First-principles data

* triclinic ZnGa5TiN7(2-23) slab (space group P1): DFT (r2SCAN) E_surf 2.0 J m-2